First-principles data

Compound  Case  Functional  Remark  Result
a-Si3N4 surface bearing 4.3 NH2 groups and 4.3 NH groups per nm²  reaction [C11H19O2]* + RuO4 → [C11H19O2]O2RuO2* at a full inhibitor layer of 2,2,6,6-tetramethyl-3,5-heptanedione (enol) (bound by Hthd + NH2* → C11H19O2* + NH3; 1.7 per nm²), simulation cell cross-section 1.16 nm²  r²SCAN+rVV10  not checked against measurements; its edge-sharing tetrahedra may be unusually reactive; one patch of a glass that a learned potential made; the slab has a lower form  transition-state level, with the zero of energy at the separated reactants 0.46 eV; reaction energy to the adsorbed products, relative to the separated reactants -0.77 eV
clean (110) surface of tungsten  reaction Hf(OtBu)4 → C16H35HfO4* + H* (by C-H scission; Hf(OtBu)4 = tetrakis(tert-butoxo)hafnium) at a full inhibitor layer of butylphosphonic acid (bound by BuPO3H2 → PC4H10O3* + ½ H2; 5.4 per nm²), simulation cell cross-section 1.48 nm²  rev-vdW-DF2//r²SCAN+rVV10  not checked against measurements; a surface atom is drawn up, over an unknown barrier; from a constrained structure, not a true saddle  transition-state level, with the zero of energy at the separated reactants 7.61 eV; surface reaction barrier starting from the adsorbed state 8.35 eV; change in transition-state energy due to the inhibitor (inhibited − uninhibited, most favorable site on each) 9.84 eV
clean (0001) surface of ruthenium  reaction Ru(dmbd)(CO)3 → C9H9O3Ru* + H* (by C-H scission; Ru(dmbd)(CO)3 = tricarbonyl(2,3-dimethylbutadiene)ruthenium) at a full inhibitor layer of ethanol (bound by EtOH → C2H5O* + ½ H2; 5.7 per nm²), less one molecule per cell,, simulation cell cross-section 1.57 nm²  rev-vdW-DF2//r²SCAN+rVV10  not checked against measurements; an unconfirmed saddle; the inhibitors move aside, over an unknown barrier  transition-state level, with the zero of energy at the separated reactants 1.25 eV; surface reaction barrier starting from the adsorbed state 1.58 eV; change in transition-state energy due to the inhibitor (inhibited − uninhibited, most favorable site on each) 4.43 eV
a-SiO2  reaction Si-O + HBr → Si-Br + H-O of one molecule with one Si-O bond, scission of a representative 1.61 Å bond, with 4 O around the attacked silicon and 2 Si subtending 158° at the leaving oxygen  r²SCAN+rVV10  barely checked against measurements; a learned potential made the glass; probably about 0.2 eV too low, to judge by coupled cluster on molecules  TS energy (relative to the isolated molecule and bare glass) 1.60 eV; reaction barrier measured from the molecule's most stable state beside the bond 1.94 eV
Si27C18O45H54 supercell representing low-k OSG (SiCOH) with 2 terminal methyls per 3 Si  reaction Si-CH3 + H2S → Si-SH + CH4 of one molecule with one Si-CH3 bond, lowest among the bonds of this kind examined  r²SCAN on r²SCAN+rVV10 geometries  barely checked against measurements; the glass is a bond-switching model; probably about 0.2 eV too low, to judge by coupled cluster on molecules  TS energy (relative to the isolated molecule and bare glass) 2.27 eV
clean (111) surface of copper  reaction [C4H9S]* + Ru(tmm)(CO)3 → [C4H9S]Ru(tmm)(CO)2* + CO (Ru(tmm)(CO)3 = tricarbonyl(trimethylenemethane)ruthenium) at a full inhibitor layer of butanethiol (bound by BuSH → C4H9S* + ½ H2; 6.1 per nm²), simulation cell cross-section 1.48 nm²  rev-vdW-DF2//r²SCAN+rVV10  not checked against measurements; from a constrained structure, not a true saddle  transition-state level, with the zero of energy at the separated reactants 7.51 eV; surface reaction barrier starting from the adsorbed state 7.78 eV
clean TiN (100) facet  reaction [C2H5O]* + MoF6 → F* + [C2H5O]MoF5 at a full inhibitor layer of ethanol (bound by EtOH → C2H5O* + ½ H2; 6.7 per nm²), simulation cell cross-section 1.78 nm²  optB88-vdW//r²SCAN+rVV10  not checked against measurements; from a constrained structure, not a true saddle  transition-state level, with the zero of energy at the separated reactants -0.02 eV
a-HfO2 slab with 6.7 surface OH per nm²  reaction Ru(tmm)(CO)3 → Ru(tmm)(CO)2* + CO (Ru(tmm)(CO)3 = tricarbonyl(trimethylenemethane)ruthenium) at a full inhibitor layer of butylphosphonic acid (bound by BuPO3H2 + OH* → PC4H10O3* + H2O; 3.3 per nm²), simulation cell cross-section 1.19 nm²  rev-vdW-DF2//r²SCAN+rVV10  not checked against measurements; a higher saddle may lie on the way; an unconfirmed saddle; one patch of a glass that a learned potential made  transition-state level, with the zero of energy at the separated reactants 2.83 eV; surface reaction barrier starting from the adsorbed state 3.36 eV; change in transition-state energy due to the inhibitor (inhibited − uninhibited, most favorable site on each) 1.94 eV
clean (110) surface of molybdenum  reaction Ru(EtCp)2 → C14H17Ru* + H* (by C-H scission; Ru(EtCp)2 = bis(ethylcyclopentadienyl)ruthenium) at a full inhibitor layer of 3-hexyne (bound by hexyne → C6H9* + ½ H2; 3.3 per nm²), less one molecule per cell,, simulation cell cross-section 1.54 nm²  r²SCAN+rVV10  not checked against measurements  transition-state level, with the zero of energy at the separated reactants 0.01 eV; surface reaction barrier starting from the adsorbed state 0.73 eV; change in transition-state energy due to the inhibitor (inhibited − uninhibited, most favorable site on each) 3.10 eV; reaction energy to the adsorbed products, relative to the separated reactants -1.13 eV
a-Al2O3 slab with 7.2 surface OH per nm²  reaction [C6H4N3]* + MoCl5 → Cl* + [C6H4N3]MoCl4 at a full inhibitor layer of benzotriazole (bound by benzotriazole + OH* → C6H4N3* + H2O; 3.6 per nm²), less one molecule per cell,, simulation cell cross-section 1.11 nm²  r²SCAN+rVV10  not checked against measurements; from a constrained structure, not a true saddle; one patch of a glass that a learned potential made; the slab has a lower form; the true top may be higher  transition-state level, with the zero of energy at the separated reactants 0.01 eV; surface reaction barrier starting from the adsorbed state 1.56 eV